{"compound": "In3Li2NaNb3Rh3", "space_group": "Imm2, no. 44", "method": "r2SCAN+SOC", "energy of mixing from LiNbRhIn and NaNbRhIn in the F-43m structure [meV/atom]": 5.694}
{"compound": "In3LiNa2Nb3Rh3", "space_group": "Imm2, no. 44", "method": "TM", "remark": "doubtful: it includes the strain energy of another functional's geometry", "energy of mixing from LiNbRhIn and NaNbRhIn in the F-43m structure [meV/atom]": 4.911}